β-Si₃N₄(101̄0), initially bare, with 2 N replaced by 3 O at 3.0 per nm², recoil ejection of Si from the surface, 0 K, 1.32 nm² cell, one trajectory: Si kicked outward along the normal with 22.08 eV, 1 Si-N and 3 Si-O bonds to the surface, 1.04 Å below the topmost atom by r²SCAN molecular dynamics -> greatest force pulling the Si back 10.42 eV/Å, rise of the Si at the greatest force 0.63 Å, angle of its flight from the normal (as the Si comes clear) 25 degrees, kinetic energy of its lateral motion (as the Si comes clear) 0.33 eV, kinetic energy of the slab (as the Si comes clear) 3.92 eV, largest displacement in the slab (as the Si comes clear) 2.15 Å